First-principles data

| Compound | System | Functional | Remark | Result |
|---|---|---|---|---|
| a-InGaZnO (In:Ga:Zn = 5:1:3) | In atom (bonded to 6 O; 3.35 Å from the defect) at interstitial H (charge +1; as a hydroxyl; nearest metals In at 2.6 Å, Zn at 2.6 Å, In at 2.6 Å, In at 2.6 Å and In at 2.7 Å) | LAK on r2SCAN geometries | such values missed their lab check, which had only other elements; a learned potential made the glass | QCC C_Q for In-115 255 MHz |
| amorphous InGaZnO4 of low density (5.24 g/cm³) | In atom (bonded to 6 O; 3.58 Å from the defect) at an O vacancy holding one H (charge -1; as H on metal; the missing O was bonded to 1 In, 1 Ga and 1 Zn; nearest metals Ga at 1.7 Å, Zn at 1.9 Å, Zn at 2.9 Å, In at 3.2 Å and In at 3.6 Å) | DFT-r2SCAN | such values missed their lab check, which had only other elements; a learned potential made the glass; it may ionize in a larger cell; metals trap two of the electrons, and in HSE06 such forms are almost never as stable as charge +1; the sign means little, as η is near 1 | QCC C_Q for In-115 -182 MHz; η (EFG) 0.92 |
| amorphous oxide of In and Zn in the atomic ratio 5:1 | In atom (bonded to 6 O and 1 H; to 6 O without the defect; 2.02 Å from the defect) at interstitial H (charge -1; as H on metal; nearest metals In at 1.9 Å, In at 2.0 Å, In at 2.2 Å, In at 3.2 Å and Zn at 3.3 Å) | HSE06 on r2SCAN geometries | such values missed their lab check, which had only other elements; a learned potential made the glass; usually not the lowest form at this charge | QCC C_Q for In-115 -96 MHz |
| a-InGaZnO (In:Ga:Zn = 2:1:2) | In atom (bonded to 5 O; to 6 O without the defect; 2.50 Å from the defect) at an O vacancy holding one H (charge +1; as H on metal; the missing O was bonded to 3 In and 1 Ga; nearest metals Ga at 1.9 Å, In at 2.2 Å, In at 2.4 Å, In at 2.5 Å and Ga at 3.4 Å) | LAK on r2SCAN geometries | such values missed their lab check, which had only other elements; a learned potential made the glass | QCC C_Q for In-115 -188 MHz |
| a-InGaZnO (In:Ga:Zn = 4:1:1) | In atom (neighbours O at 2.03, 2.06, 2.11, 2.18 and 2.28 Å; nearest metal Ga at 3.30 Å; 2.76 Å from the defect) at interstitial H (charge +1; as a hydroxyl; nearest metals In at 2.7 Å, Ga at 2.7 Å, In at 2.7 Å, In at 2.8 Å and In at 2.9 Å) | LAK on r2SCAN geometries | such values missed their lab check, which had only other elements; a learned potential made the glass | QCC C_Q for In-115 206 MHz; η (EFG) 0.68 |
| amorphous In-Ga oxide (In:Ga = 3:1) | In atom (bonded to 6 O; 3.47 Å from the defect) at interstitial H (charge +1; as a hydroxyl; nearest metals Ga at 2.4 Å, In at 2.5 Å, Ga at 2.5 Å, In at 2.5 Å and In at 2.6 Å) | LAK on r2SCAN geometries | such values missed their lab check, which had only other elements; a learned potential made the glass; the structure isn't a minimum in HSE06 | QCC C_Q for In-115 -155 MHz |
| a-InGaZnO (In:Ga:Zn = 1:1:2) | In atom (bonded to 4 O and 1 H; to 5 O without the defect; 1.90 Å from the defect) at an O vacancy holding one H (charge +1; as H on metal; the missing O was bonded to 2 In and 2 Zn; nearest metals Zn at 1.9 Å, In at 2.1 Å, In at 2.5 Å, Zn at 3.0 Å and Ga at 3.4 Å) | LAK on r2SCAN geometries | such values missed their lab check, which had only other elements; a learned potential made the glass | QCC C_Q for In-115 150 MHz |
| a-InGaZnO (In:Ga:Zn = 3:1:2) | In atom (bonded to 6 O; 2.65 Å from the defect) at interstitial H (charge +1; as a hydroxyl; nearest metals In at 2.6 Å, In at 2.7 Å, Ga at 2.9 Å, In at 3.0 Å and Ga at 3.1 Å) | HSE06 on r2SCAN geometries | such values missed their lab check, which had only other elements; a learned potential made the glass | QCC C_Q for In-115 -100 MHz |
| amorphous In-Ga-Zn oxide (In:Ga:Zn = 5:1:6) | In atom (bonded to 5 O at 2.08 to 2.22 Å), defect-free, quenched sample 2 | r2SCAN with semicore states | such values missed their lab check, which had only other elements; a learned potential made the glass | QCC C_Q for In-115 -193 MHz |
| amorphous In-Ga-Zn oxide (In:Ga:Zn = 2:2:1) | In atom (bonded to 6 O at 2.07 to 2.31 Å), defect-free, quenched sample 5 | HSE06 on r2SCAN geometries | such values missed their lab check, which had only other elements; a learned potential made the glass | QCC C_Q for In-115 -209 MHz |
| amorphous In-Ga oxide (In:Ga = 1:1) | In atom (bonded to 6 O; 3.02 Å from the defect) at interstitial H (charge +1; as a hydroxyl; nearest metals Ga at 2.5 Å, Ga at 2.6 Å, In at 2.7 Å, In at 3.0 Å and In at 3.0 Å) | HSE06 on r2SCAN geometries | such values missed their lab check, which had only other elements; a learned potential made the glass | QCC C_Q for In-115 351 MHz |
| amorphous oxide of In and Zn in the atomic ratio 1:1 | In atom (bonded to 5 O; 2.46 Å from the defect) at an O vacancy holding one H (charge -1; as H on metal; the missing O was bonded to 3 In and 1 Zn; nearest metals In at 1.7 Å, In at 2.3 Å, In at 2.5 Å, In at 2.5 Å and Zn at 3.5 Å) | DFT-r2SCAN | such values missed their lab check, which had only other elements; a learned potential made the glass; it may ionize in a larger cell; metals trap two of the electrons, and in HSE06 such forms are almost never as stable as charge +1; the sign means little, as η is near 1 | QCC C_Q for In-115 156 MHz; η (EFG) 0.91 |
| amorphous oxide of In and Zn in the atomic ratio 2:1 | In atom (bonded to 6 O; to 5 O without the defect; 3.88 Å from the defect) at an O vacancy (charge +2; the missing O was bonded to 3 In and 1 Zn; nearest metals In at 2.1 Å, In at 2.2 Å, Zn at 2.3 Å, In at 2.7 Å and Zn at 3.2 Å) | LAK on r2SCAN geometries | such values missed their lab check, which had only other elements; a learned potential made the glass; includes a lasting rearrangement of the glass; the sign means little, as η is near 1 | QCC C_Q for In-115 -121 MHz |
| amorphous In-Ga-Zn oxide (In:Ga:Zn = 3:2:1) | In atom (with a share of the trapped electrons; neighbours O at 2.10, 2.25, 2.27 and 2.29 Å; nearest metal Ga at 2.88 Å; 1.88 Å from the defect) at an O vacancy (charge 0; the missing O was bonded to 2 In and 2 Ga; nearest metals In at 1.9 Å, Ga at 2.2 Å, In at 2.3 Å, Ga at 2.4 Å and In at 2.9 Å) | LAK on r2SCAN geometries | such values missed their lab check, which had only other elements; a learned potential made the glass | QCC C_Q for In-115 -331 MHz; η (EFG) 0.72 |
| a-InGaZnO (In:Ga:Zn = 3:1:1) | In atom (bonded to 6 O; to 5 O without the defect; 2.74 Å from the defect) at interstitial H (charge -1; as a hydroxyl; nearest metals In at 2.7 Å, In at 2.7 Å, In at 3.0 Å, In at 3.3 Å and In at 3.5 Å) | HSE06 on r2SCAN geometries | such values missed their lab check, which had only other elements; a learned potential made the glass; it may ionize in a larger cell; metals trap two of the electrons, and in HSE06 such forms are almost never as stable as charge +1 | QCC C_Q for In-115 323 MHz |
| a-InGaZnO (In:Ga:Zn = 2:1:1) | In atom (with a share of the trapped electrons; neighbours O at 2.07, 2.17 and 2.18 Å; nearest metal In at 2.97 Å; 4.15 Å from the defect) at interstitial H (charge -1; as a hydroxyl; nearest metals Zn at 2.4 Å, Zn at 2.5 Å, In at 2.6 Å, In at 2.8 Å and In at 3.0 Å) | LAK on r2SCAN geometries | such values missed their lab check, which had only other elements; a learned potential made the glass; metals trap two of the electrons, and in HSE06 such forms are almost never as stable as charge +1 | QCC C_Q for In-115 298 MHz; η (EFG) 0.89 |
| am-In₂O₃ | In atom (bonded to 5 O; 2.47 Å from the defect) at an O vacancy holding one H (charge +1; as H on metal; the missing O was bonded to 3 In; nearest metals In at 2.0 Å, In at 2.2 Å, In at 2.5 Å, In at 3.2 Å and In at 3.7 Å) | HSE06 on r2SCAN geometries | such values missed their lab check, which had only other elements; a learned potential made the glass | QCC C_Q for In-115 394 MHz |
| amorphous In-Ga-Zn oxide (In:Ga:Zn = 10:1:1) | In atom (bonded to 5 O; 2.92 Å from the defect) at an O vacancy (charge +2; the missing O was bonded to 3 In; nearest metals In at 2.1 Å, In at 2.3 Å, In at 2.5 Å, In at 2.9 Å and In at 3.4 Å) | HSE06 on r2SCAN geometries | such values missed their lab check, which had only other elements; a learned potential made the glass | QCC C_Q for In-115 270 MHz |
| a-InGaZnO (In:Ga:Zn = 4:2:3) | In atom (bonded to 5 O; to 6 O without the defect; 2.19 Å from the defect) at an O vacancy (charge 0; the missing O was bonded to 3 In and 1 Zn; nearest metals In at 1.9 Å, In at 2.2 Å, Zn at 2.3 Å, In at 2.3 Å and Zn at 3.2 Å) | DFT-r2SCAN | such values missed their lab check, which had only other elements; a learned potential made the glass; it may ionize in a larger cell | QCC C_Q for In-115 276 MHz; η (EFG) 0.87 |
| amorphous oxide of In and Zn in the atomic ratio 1:3 | In atom (bonded to 6 O; to 5 O without the defect; 2.48 Å from the defect) at interstitial H (charge +1; as a hydroxyl; nearest metals Zn at 2.3 Å, In at 2.5 Å, Zn at 2.7 Å, Zn at 2.7 Å and Zn at 2.8 Å) | DFT-r2SCAN | such values missed their lab check, which had only other elements; a learned potential made the glass; includes a lasting rearrangement of the glass | QCC C_Q for In-115 -254 MHz; η (EFG) 0.58 |